First-principles data

r2SCAN with the RPA's correction run on CdAl3PbAs5 (P1, No. 1), neutral Cd vacancy finished: energy of a vacancy of Cd with the RPA's correction = 3.13 eV